{"formula": "AuCu₂PS₄", "sg": "I-42m", "xc": "PET-OMAD-S+D3(BJ) (machine-learned potential)", "formation enthalpy [eV/atom]": -0.27}
{"formula": "Ta2Te", "sg": "P4/nmm", "xc": "HSE06+D3(BJ)", "formation enthalpy [eV/atom]": -0.31}
{"formula": "CoRuAu₂", "sg": "I-4m2", "xc": "DFT-PBEsol", "formation enthalpy [eV/atom]": 0.39}
{"formula": "HfCo3B", "sg": "Pm-3m", "xc": "DFT-HSE06", "formation enthalpy [eV/atom]": -0.11}
{"formula": "Ta₂WTi₃", "sg": "Amm2", "xc": "DFT-HSE06", "remark": "doubtful: it includes the strain energy of another functional's geometry", "formation enthalpy [eV/atom]": 0.06}
{"formula": "ZrPdSn", "sg": "P6₃mc", "xc": "MS1", "formation enthalpy [eV/atom]": -0.89}
{"formula": "Hf₂CSb", "sg": "R-3m", "xc": "LAK", "formation enthalpy [eV/atom]": -0.66}
{"formula": "Ba2SrCaC4O12", "sg": "Pm", "xc": "AM05", "remark": "doubtful: it includes the strain energy of another functional's geometry", "formation enthalpy [eV/atom]": -2.30}
{"formula": "Li₄Sr₃SnPbN₆", "sg": "Cm", "xc": "DFT-r2SCAN", "formation enthalpy [eV/atom]": -0.43}
{"formula": "InBPAs", "sg": "Pmm2", "xc": "DFT-r2SCAN", "formation enthalpy [eV/atom]": -0.01}
{"formula": "Sn2GeSiO8", "sg": "Imm2", "xc": "DFT-HSE06", "remark": "doubtful: it includes the strain energy of another functional's geometry", "formation enthalpy [eV/atom]": -1.85}
{"formula": "KYSSe", "sg": "R3m", "xc": "DFT-PBEsol", "formation enthalpy [eV/atom]": -1.85}
{"formula": "SrAuGa2Sn", "sg": "Imm2", "xc": "DFT-PBEsol", "formation enthalpy [eV/atom]": -0.54}
{"formula": "PdAgNiSn₂", "sg": "P3m1", "xc": "rMS-RPBEl", "formation enthalpy [eV/atom]": -0.26}
{"formula": "CdHg₂SnTe₄", "sg": "I-4", "xc": "SG4", "formation enthalpy [eV/atom]": -0.09}
{"formula": "Pb₆Se₃TeS₂", "sg": "C2/m", "xc": "PET-OMAD-S (machine-learned potential)", "formation enthalpy [eV/atom]": -0.49}
{"formula": "Sb2Ga2S5Se", "sg": "C2", "xc": "DFT (LDA)", "formation enthalpy [eV/atom]": -0.42}
{"formula": "NaAgF4", "sg": "I4/mcm", "xc": "PET-MAD-S 1.6 (machine-learned potential)", "formation enthalpy [eV/atom]": -1.91}
{"formula": "ZnPdAu₆", "sg": "I4/mmm", "xc": "MS0", "formation enthalpy [eV/atom]": -0.14}
{"formula": "RbKCaH4", "sg": "I4mm", "xc": "RPA@r²SCAN", "formation enthalpy [eV/atom]": -0.43}
{"formula": "K₃In₂Br₅", "sg": "I4/mmm", "xc": "DFT-r2SCAN", "formation enthalpy [eV/atom]": -1.57}
{"formula": "CuNi₂Al₃", "sg": "P4/mmm", "xc": "DFT-r2SCAN", "formation enthalpy [eV/atom]": -0.56}
{"formula": "BaCuSbSe₃", "sg": "P2₁/m", "xc": "vdW-DF3-opt1", "remark": "doubtful: it includes the strain energy of another functional's geometry", "formation enthalpy [eV/atom]": -0.84}
{"formula": "Ag₂CdSnTe₄", "sg": "I-42m", "xc": "revTPSS", "remark": "doubtful: it includes the strain energy of another functional's geometry", "formation enthalpy [eV/atom]": -0.12}
{"formula": "TiNb₅N₆", "sg": "R32", "xc": "DFT-PBEsol", "formation enthalpy [eV/atom]": -1.38}
{"formula": "ZrPtS₃Se", "sg": "Cm", "xc": "optB88-vdW", "formation enthalpy [eV/atom]": -1.04}
{"formula": "TiO₂-B", "xc": "DFT-PBEsol", "formation enthalpy [eV/atom]": -3.16, "lab value": "TiO2 (phase not stated): formation enthalpy = -218 kcal/mol (298 K)"}
{"formula": "Ba₆In₂ON", "sg": "Fm-3m", "xc": "DFT (LDA)", "remark": "doubtful: it includes the strain energy of another functional's geometry", "formation enthalpy [eV/atom]": -0.95}
{"formula": "TiTe", "sg": "Pnma", "xc": "DFT-r2SCAN", "formation enthalpy [eV/atom]": -0.77}
{"formula": "TiZrSeTe₃", "sg": "P3m1", "xc": "DFT-PBEsol", "remark": "doubtful: it includes the strain energy of another functional's geometry", "formation enthalpy [eV/atom]": -0.80}
{"formula": "double perovskite LiLa₂RuO₆", "xc": "AM05", "remark": "not the ground state; doubtful: it includes the strain energy of another functional's geometry", "formation enthalpy [eV/atom]": -2.41}
{"formula": "CuAl₂Si", "sg": "P6₃/mmc", "xc": "DFT-PBEsol", "formation enthalpy [eV/atom]": 0.13}